Calculated properties

When intermetallic MnPt2Cu6(001) surface [No. 12] (11.1 Å thick film) is calculated with r2SCAN+rVV10 (remark: not the ground state), the magnetization M is 0.49 μ_B/atom. We ran r2SCAN+rVV10 on Mn substituting for Sc in delafossite ScCuO2 [R-3m] (1 in 13) and found that its ΔE_sub is 4.84 eV. We ran r2SCAN meta-GGA on Mo incorporated on the Ti sublattice (Mo(Ti)) in ilmenite NiTiO3 (x_Mo = 25%) (remark: not the ground state; doubtful) and found that its lattice parameter a is 5.034 Å, its c is 13.82 Å, its mean dopant–neighbour distance over the 6 closest atoms is 2.020 Å and its ΔV/V (per-atom volumes) is 1.090 %. We ran HSE06 hybrid DFT on the (101) face of PtGaSi (platinum gallium silicide) [No. 129] (10.1 Å thick film) and found that its theoretical E_g is 0.00 eV. We ran r2SCAN+D4+SOC on neutral antisite Sb on the Se sublattice (Sb(Se)) (site 1 of 4) in a sheet of InSb5Se4Te5 (30-atom supercell, referenced to the pure elements) (remark: doubtful: it includes the strain energy of another functional's geometry) and found that its ΔE_f is 1.02 eV. We ran r2SCAN meta-GGA on intermetallic Co3Pt3Ni2(100) surface [No. 71] (9.1 Å thick film) (remark: doubtful: it includes the strain energy of another functional's geometry) and found that its surface energy per unit area is 2.18 J m-2. When cubic VN is calculated with WC, the density of electronic states g(E) within roughly 0.4 eV on either side of the Fermi level is 0.872 states/eV per atom. When a neutral C vacancy defect (v(C)) (site 1 of 7) in Hf3Ta4C7 (hafnium tantalum carbide) [No. 1] (42 atoms/cell) is calculated with r2SCAN meta-GGA, the mean outward NN displacement Δr around the defect is 0.110 Å and the maximum host-atom displacement Δr_max is 0.147 Å. When a neutral O vacancy (site 2 of 5) in TaVO5 [Pmc21] (28-atom cell) is calculated with r2SCANh, the theoretical maximum bandgap in the neighbourhood of the Fermi energy is 1.123 eV, the theoretical energy gap between occupied and unoccupied states is 0.000 eV, the net μ_spin per cell is 2 μ_B and the largest atomic spin magnetic moment is 0.325 μ_B. We ran DFT (PBEsol) on intermetallic Sr3Au2Sn2(001) surface [No. 12] (7.6 Å thick film) and found that its density of electronic states g(E) within roughly 0.2 eV on either side of the Fermi level is 0.963 states/eV per atom. We ran r2SCAN+D3(BJ)-ATM on C incorporated on the B sublattice (C(B)) in a sheet of BSe (1 out of 32) (remark: doubtful: it includes the strain energy of another functional's geometry) and found that its ΔE_sub is 3.51 eV. We ran r2SCAN meta-GGA on a neutral In vacancy defect (v(In)) (11-fold site) in intermetallic MgIn8Bi6 [No. 148] (30-atom supercell, referenced to the pure elements) and found that its ΔE_f is 0.01 eV. When intermetallic Co7Pt3(100) surface [No. 12] (12.8 Å thick film) is calculated with r2SCAN meta-GGA, the workfunction is 4.66 eV. When Zr incorporated on the La sublattice (Zr(La)) (14-fold site) in ordered LaIn1.5Al0.5 [No. 69] (1 out of 12) is calculated with optB88-vdW, the density of electronic states g(E) within roughly 0.4 eV on either side of the Fermi level is 0.527 states/eV per atom. We ran vdW-DF3-opt1 on intermetallic Y5Zn(110) surface [No. 123] (10.0 Å thick film) and found that its workfunction is 3.10 eV. We ran PBEsol+D3(BJ) on intermetallic BaAg3In4 [No. 123] (remark: doubtful: it includes the strain energy of another functional's geometry) and found that its heat of formation is -0.17 eV per atom.